DFT results

1. Ta<sub>2</sub>WN<sub>5</sub> (C2/m), (110) face: r2SCAN surface energy per unit area 1.18 J/m²
2. Bi7Se11 (P-3m1), (0001) surface: r2SCAN+rVV10 surface energy per unit area 0.15 J/m²
3. HgScHf<sub>2</sub>N<sub>2</sub> (P6<sub>3</sub>/mmc), (20-23) face: r2SCAN surface energy per unit area 1.80 J/m²
4. CsCl-type RuAl, (110) face: r2SCAN+rVV10 surface energy per unit area 2.72 J/m²
5. LiBaCuSiTe<sub>4</sub> (I-4), (100) face: r2SCAN surface energy per unit area 0.25 J/m²
6. low-temperature monoclinic BiPO<sub>4</sub>, (010) face: r2SCAN surface energy per unit area 0.50 J/m²
7. AsSBr (P2<sub>1</sub>/c), (100) face: r2SCAN+rVV10 surface energy per unit area 0.19 J/m²
8. K2BiPaO6 (Fm-3m), (210) surface: r2SCAN surface energy per unit area 1.13 J/m²
9. Nb<sub>3</sub>Si<sub>5</sub>As (C2), (100) face: r2SCAN+rVV10 surface energy per unit area 2.11 J/m²
10. LiPtIn2 (Fm-3m), (210) surface: r2SCAN+rVV10 (remark: perhaps lowered by a distortion) surface energy per unit area 0.99 J/m²
11. Mg<sub>16</sub>Zn<sub>16</sub>Te<sub>31</sub>S (Cmm2), (111) face: r2SCAN surface energy per unit area 0.34 J/m²
12. AcCu<sub>8</sub>In<sub>7</sub>O<sub>16</sub> (C2/m), (24-1) face: r2SCAN surface energy per unit area 0.73 J/m²
13. KTaTeO<sub>6</sub> (Imma), (100) face: r2SCAN surface energy per unit area 1.15 J/m²
14. Sb<sub>7</sub>Te (R3m), (10-14) face: r2SCAN+D4 surface energy per unit area 0.34 J/m²
15. anti-Ruddlesden-Popper Ca<sub>4</sub>Sb<sub>2</sub>O (I4/mmm), (001) face: r2SCAN+rVV10 surface energy per unit area 0.57 J/m²
16. ScTi2Tc4 (R-3m), (01-12) surface: r2SCAN surface energy per unit area 2.73 J/m²
17. V<sub>6</sub>NiGe (Pm-3), (111) face: PBEsol surface energy per unit area 2.72 J/m²
18. Bi<sub>12</sub>Se<sub>19</sub> (C2/m), (110) face: r2SCAN+rVV10 (remark: perhaps lowered by a distortion) surface energy per unit area 0.40 J/m²
19. Li3Al5Te8 (P1), (10-2) surface: r2SCAN+rVV10 (remark: perhaps lowered by a distortion) surface energy per unit area 0.47 J/m²
20. GdAg<sub>4</sub>Ir<sub>3</sub>(SO<sub>4</sub>)<sub>8</sub> (C2/m), (001) face: r2SCAN surface energy per unit area 0.37 J/m²
21. KWO<sub>3</sub> (Pm-3m), (110) face: r2SCAN surface energy per unit area 1.41 J/m²
22. TlTa<sub>6</sub>Se<sub>8</sub> (P-6), (21-30) face: r2SCAN surface energy per unit area 0.77 J/m²
23. Tl4BrCl3 (Im-3m), (310) surface: r2SCAN+rVV10 (remark: perhaps lowered by a distortion) surface energy per unit area 0.35 J/m²
24. ordered Sn<sub>0.5</sub>Si<sub>0.5</sub>I<sub>4</sub> (P2<sub>1</sub>3), (211) face: r2SCAN+rVV10 surface energy per unit area 0.12 J/m²